## Zr₄Nb₂Ga₃C₃ (zirconium niobium gallium carbide) [C2/c]
DFT-r2SCAN results
⟨V_Bader⟩(Zr): 13.8 Å³
⟨V_Bader⟩(Nb): 14.2 Å³
⟨V_Bader⟩(Ga): 22.7 Å³
⟨V_Bader⟩(C): 13.3 Å³

## Ca-Zn-Ga compound Ca₂Zn₂Ga [C2/m]
DFT-r2SCAN results
⟨V_Bader⟩(Ca): 15.7 Å³
⟨V_Bader⟩(Zn): 28.3 Å³
⟨V_Bader⟩(Ga): 26.8 Å³

## Mg-Zn-Ga compound Mg₂ZnGa₈ [P4/mmm]
DFT-r2SCAN results
⟨V_Bader⟩(Mg): 6.2 Å³
⟨V_Bader⟩(Zn): 15.8 Å³
⟨V_Bader⟩(Ga): 21.1 Å³

## C₇H₅KO₅S [P-1]
r2SCAN+rVV10 results
⟨V_Bader⟩(K): 19.8 Å³
⟨V_Bader⟩(H): 5.0 Å³
⟨V_Bader⟩(C): 9.8 Å³
⟨V_Bader⟩(O): 17.7 Å³
⟨V_Bader⟩(S): 5.1 Å³

## TiTa₃B₈ (titanium tantalum boride) [P6/mmm]
DFT-r2SCAN results
⟨V_Bader⟩(Ti): 8.3 Å³
⟨V_Bader⟩(Ta): 11.3 Å³
⟨V_Bader⟩(B): 8.2 Å³

## ThCo₂As₂ (thorium cobalt arsenide) [P4/nmm]
DFT-r2SCAN results
⟨V_Bader⟩(Th): 20.6 Å³
⟨V_Bader⟩(Co): 12.6 Å³
⟨V_Bader⟩(As): 17.7 Å³

## C11H15Cl2NO2 [P21]
r2SCAN+rVV10 results
⟨V_Bader⟩(C): 9.4 Å³
⟨V_Bader⟩(H): 5.5 Å³
⟨V_Bader⟩(O): 18.5 Å³
⟨V_Bader⟩(N): 12.2 Å³
⟨V_Bader⟩(Cl): 32.0 Å³

## Ba₂ThIrO₆ (barium thorium iridium oxide) [Fm-3m]
DFT-r2SCAN results
⟨V_Bader⟩(Ba): 23.4 Å³
⟨V_Bader⟩(Th): 16.8 Å³
⟨V_Bader⟩(Ir): 11.9 Å³
⟨V_Bader⟩(O): 13.4 Å³